AcYO3 (Pnma) | r2SCAN (remark: without LO-TO splitting) | maximum zone-center phonon frequency (no LO-TO splitting) 611 cm-1
FeTlLiKF6 (F-43m) | r2SCAN | theoretical VBM–CBM gap 2.01 eV
Nb3MgO8 (P1) | HSE06 | theoretical VBM–CBM gap 0.73 eV
WSrO2N (Pmma) | r2SCAN, for the best-conducting or the mean polarisation | ħω_p of the lowest plasmon (most conductive polarisation or polarisation average) 2.28 eV
KMgBO3 (P213), temperature: 300 | HSE06 | HSE06 BTE lattice thermal conductivity κ_L in the best-conducting direction at 300 K 2.24 W/mK | HSE06-BTE average κ_lat at 300 K with no isotope scattering 2.26 W/mK | 4ph share of the total scattering rate of heat-carrying phonons at 300 K (HSE06 phonon BTE) 11.0 % | phonon MFP at 50% of cumulative κ_L at 300 K from the HSE06 Boltzmann transport equation 12.4 nm | lattice contribution to the a-axis thermal conductivity at 300 K (HSE06 + BTE) 2.24 W/mK | BTE-calculated LTC along the b axis at 300 K using HSE06 2.24 W/mK
WC-type zirconium monotelluride | r2SCAN+rVV10 | bulk modulus K 104 GPa
Pb2Ca6ON (Fm-3m) | revTPSS | average volume per atom 23.1 Å³/atom
BeCu2SiSe4 (Pmn2_1) | r2SCAN | average volume per atom 19.7 Å³/atom
ReVS4 (Pmma) | r2SCAN+rVV10 | formation enthalpy -0.92 eV per atom
Ni5Ag7Zn2Al2Ge2 (P4/mmm) | r2SCAN | shear modulus μ 38 GPa | E 104 GPa
CuSi2N3 (Cmc2_1) | r2SCAN | net magnetization 0.00 Bohr magnetons per atom
Ti3Nb2C3N2 (P-3m1) | anisotropic Eliashberg theory in r2SCAN | T_c (anisotropic Eliashberg, r2SCAN, any SOC correction included) 11.4 K
Nb2TiB (Pmmn), spin-orbit: if heavy | linear response in r2SCAN | electron-phonon mass enhancement parameter λ 0.95
Sc5As4Se (I4/m) | PBEsol | intrinsic resistivity at 300 K 16.5 micro-ohm cm
WONI (Pnma) | G0W0@r2SCAN (with r2SCAN's spin-orbit coupling added) | theoretical minimum direct band gap (G0W0+SOC) 1.18 eV | smallest vertical gap minus band gap by single-shot GW including spin-orbit effects 0.08 eV
SnPbAg6Ge6Si2P12 (Cm) | HSE06 | theoretical VBM–CBM gap 0.72 eV
Re3Bi3O11 (Pn-3) | r2SCAN | average volume per atom 12.2 Å³/atom
MgMnB2O6 (R-3), temperature: 300 | r2SCAN+U (remark: without scattering by spins) | largest principal value of the r2SCAN+U BTE lattice thermal conductivity tensor at 300 K 26.84 W/mK | directionally averaged isotopically pure lattice thermal conductivity κ_lat at 300 K from the Boltzmann transport equation with r²SCAN+U 23.55 W/mK | lattice thermal conductivity along the a axis at 300 K from the Boltzmann transport equation with r2SCAN+U 26.84 W/mK | b-axis lattice thermal conductivity κ_l at T = 300 K from Boltzmann transport theory at the r²SCAN+U level 26.84 W/mK | c-axis lattice thermal conductivity at 300 K from the Boltzmann transport equation with r2SCAN+U 15.25 W/mK
CuYCa2 (Cmcm) | r2SCAN | √⟨v_F²⟩ 3.36 10⁵ m/s | intraband plasma frequency for a-axis polarisation 2.98 eV | plasma frequency ω_p along b 2.83 eV | unscreened plasma frequency along c 3.68 eV
K2N4O3 (Pmn2_1) | HSE06 | theoretical minimum direct energy gap 4.38 eV
KNa4(CN2)2(N3) (C2/m), (110) surface | r2SCAN (remark: may be polar) | surface energy 0.70 J/m2
Fe11Co5 (P4/mmm) | phonons alone in PBEsol, with the spins held in order, at 300 K | phonon-limited electron mean free path at 300 K 40.0 nm | phonon-limited electrical resistivity at 300 K 3.79 micro-ohm cm
PdCa3 (Pnma) | r2SCAN | net magnetization 0.00 Bohr magnetons per atom
titanium(III) oxide (C2/c) | r2SCAN+U (remark: the magnetic order is undecided) | largest site-resolved magnetic moment 0.64 Bohr magnetons | magnetisation μ_0M 0.00 T